Computed values

Crystal  Symmetry  Method  Result
RbK4AgAs2  R-3m  PBEsol  ΔH_f -0.34 eV atom⁻¹
NbVSi3C5  P3m1  SevenNet-l3i5 (machine-learned potential)  average volume per atom 11.4 Å³/atom